Simulation summary

formula & space group & system & experimental value & theory & remark & result \\
\hline
fcc Pd & - & - & bulk modulus 180.8 GPa (300 K) & GGA-PBEsol & - & bulk modulus 205 GPa \\
Ge$_2$HfO$_8$Sn & Cmm2 & - & - & GGA-PBEsol & - & static permittivity 19 \\
CuGaSn & F-43m & - & - & rev-vdW-DF2 & - & energy of formation 0.0 eV/atom \\
Ni3In2Ge & P6/mmm & on the lattice of Ni3In2Sn & - & r²SCAN & - & net moment 0.1 μB/atom \\
GaNiTa & F-43m & -1% (001) biaxial strain & - & optB88-vdW & - & energy relative to the unstrained cell 2.969 meV/atom; mean in-plane stress, positive in tension -3.021 GPa \\
Al5Ge3 & P1 & - & - & GGA-PBEsol & - & density of states within about 0.2 eV of the Fermi level 0.276 states/eV per atom; shear modulus (Hill average) 22.47 GPa; Young's modulus (Hill average) 59.45 GPa; Poisson's ratio (Hill average) 0.323; longitudinal speed of sound in a polycrystal 4.802 km/s; transverse speed of sound in a polycrystal 2.457 km/s \\
AlB$_3$GaN$_5$ & R3m & - & - & HSE & - & calculated band gap 3.7 eV \\
CaNiRuSi$_2$ & I-4m2 & - & - & GGA-PBEsol & - & energy of formation -0.7 eV/atom \\
NbPd$_2$ & I4/mmm & - & - & SCAN & doubtful: it includes the strain energy of another functional's geometry & energy of formation -0.5 eV/atom \\
MoV$_6$ & R-3 & +3% (0001) biaxial strain, out-of-plane dimension fixed & - & MACE-MPA-0 (machine-learned potential) & - & lowest optical phonon at the zone centre (negative if imaginary) 146.2 cm⁻¹ \\
CaO$_2$Sr & P4/mmm & - & - & rigid-ion Morse (force field) & - & volume 15 Å³/atom \\
CdSe$_3$TeZn$_3$ & P3m1 & under uniaxial strain of +1.5% in the [11-20] direction, other dimensions fixed & - & WC & - & energy relative to the unstrained cell 1.382 meV/atom; uniaxial stress, positive in tension 1.206 GPa \\
Ba$_2$HN$_2$ & C2/c & -2% (001) biaxial strain & - & SevenNet-0 (machine-learned potential) & - & volume 21 Å³/atom \\
Pt$_2$SrZr & P4/mmm & - & - & r2SCAN+SOC & - & density of states within about 0.2 eV of the Fermi level 0.534 states/eV per atom; mean Fermi velocity 4.902 10⁵ m/s \\
Si$_7$Sn$_3$ & I-4m2 & - & - & GGA-PBEsol & - & volume 24 Å³/atom \\
Rb2LaBiS4 & P2/m & - & - & LDA & - & volume 28 Å³/atom \\